Calculated properties

At the HSE06-D3(BJ)//r2SCAN+rVV10 level, the reaction O-H* + LaCp3 → O-La(C5H5)2* + CpH (LaCp3 = tris(cyclopentadienyl)lanthanum) at a full inhibitor layer of butanethiol (bound by BuSH + OH* → C4H9S* + H2O; 3.3 per nm²), less one molecule per cell, on a-HfO2 with a surface OH coverage of 6.7 per nm² (1.19 nm² cell) (remark: not checked against measurements; one patch of a glass that a learned potential made) shows a transition-state energy referenced to the reactants at infinite separation of -0.66 eV, a transition-state energy relative to the adsorbed state of 0.89 eV, a transition-state destabilization by the inhibitor (positive if raised), inhibited minus uninhibited surface at their respective best sites of 0.68 eV, an E(adsorbed products) − E(separated reactants) of -1.03 eV and a ΔE, separated reactants → separated products of -0.37 eV.
At the transition-state theory on optB88-vdW//r2SCAN+rVV10 level, the reaction Ru(tmm)(CO)3 → Ru(tmm)(CO)2* + CO* (Ru(tmm)(CO)3 = tricarbonyl(trimethylenemethane)ruthenium) at a full inhibitor layer of 1,3-diisopropylimidazol-2-ylidene (bound by IiPr → C9H15N2* + ½ H2; 1.7 per nm²) on TiN(100) (clean surface) (1.78 nm² cell, gas at 10 Pa) (remark: not checked against measurements; from a constrained structure, not a true saddle; its electronic state is in doubt; the product can fall back, so it assumes a further step that takes 1 s; with estimated vibrations) shows a log10(r_net / s⁻¹) per site at 150 °C, competing reactions neglected of -11.0, a log10(r_net / s⁻¹) per site at 250 °C, competing reactions neglected of -11.5 and a log10(r_net / s⁻¹) per site at 350 °C, competing reactions neglected of -11.8.